Nb7B2 (space group P4/mbm); r²SCAN; volume 15.1 Å³ per atom
Fe$_{17}$O$_{24}$ (space group Pm, monoclinic); r²SCAN+U; shear modulus 57 GPa; Young's modulus 155 GPa
CrAuF$_3$ (space group P$\bar{1}$, triclinic); r²SCAN+U (remark: the magnetic order is undecided); net moment 0.01 μB per atom
MnLuSi(101) surface (space group Pnma, orthorhombic); r²SCAN; work function 3.36 eV
BPS4 (space group I-4); TASK; calculated excess of the least direct gap over the band gap in TASK 0.10 eV
CuPbO$_2$ (space group Imma, orthorhombic); SCAN; energy of formation -0.94 eV per atom
ScAs3S6 (space group P-1); r²SCAN+rVV10; density 3.43 g/cm³; energy above competing phases 51 meV/atom; cohesive energy 3.82 eV/atom
CoF$_3$ (space group C2/c, monoclinic); r²SCAN+U; calculated least direct gap 2.51 eV
ordered Cd$_{0.5}$Zn$_{0.5}$Sb (space group P2$_1$/m, monoclinic); r²SCAN; net moment 0.00 μB per atom
TiLaAs$_2$ (space group P2$_1$/m, monoclinic); r²SCAN+rVV10; energy of formation -1.18 eV per atom
CdBr$_2$Cl$_3$(111) surface (space group P$\bar{1}$, triclinic); r²SCAN+rVV10 (remark: perhaps lowered by a distortion); surface energy 0.22 J/m²
Ni$_5$CoSi$_3$ (space group Pnma, orthorhombic); r²SCAN; bulk modulus 220 GPa
Y$_5$N$_4$ (space group C2/c, monoclinic); r²SCAN; net moment 0.00 μB per atom
Mn3Sb2 (space group P-4m2); r²SCAN; volume 25.6 Å³ per atom
YPtAl (space group P-6m2); r²SCAN; calculated band gap 0.00 eV
C6O3N6 (space group P21); HSE06+D3; calculated band gap 3.92 eV